First-principles data

V2CoNiSiGe [I2_12_12_1]; PBE (remark: doubtful); density of states within about 0.4 eV of the Fermi level 0.718 states/eV per atom; spin polarisation near the Fermi level 52.00 %